Calculated properties

tetragonal Ni4LiH5 (space group I4/m, tetragonal), spin-orbit: if heavy; r2SCAN with the coupling to phonons; Sommerfeld constant from r2SCAN with any spin-orbit coupling correction included 11.94 mJ/(mol K²)
orthorhombic SnGeSe2 (space group Pmn2_1, orthorhombic); r²SCAN; CB to CB+1 separation ΔE at the CBM k-point 1.62 eV; smallest separation ΔE_min to the next band for near-edge hole states 0.31 eV; smallest principal effective mass of holes 0.18 mₑ; hole effective mass in the heaviest direction 2.55 mₑ; splitting between the spin-up and spin-down valence band maxima 0.00 eV; VB1–VB2 splitting at the VBM 0.70 eV
rhombohedral ZnCaOSe (space group R3m, rhombohedral); rev-vdW-DF2; mean atomic volume 18.8 Å^3/atom
rhombohedral PbTa2O6 (lead metatantalate) (space group R-3m, rhombohedral); r2SCANh; mean atomic volume 13.5 Å^3/atom